amorphous mixed oxide of indium, gallium and zinc in the atomic proportions 3:1:1, O atom (neighbours In at 2.08 Å (which has 5 O), In at 2.20 Å (5 O), In at 2.26 Å (6 O), Zn at 2.43 Å (5 O); 2.67 Å from the defect) at interstitial H (charge -1; as H on metal; nearest metals In at 1.8 Å, Zn at 1.9 Å, Ga at 2.7 Å, In at 2.9 Å and In at 3.3 Å) / HSE06 on r2SCAN geometries (remark: such values missed their lab check; a learned potential made the glass; usually not the lowest form at this charge) / quadrupole coupling C_Q of ¹⁷O: -3.93 MHz / field-gradient asymmetry η: 0.75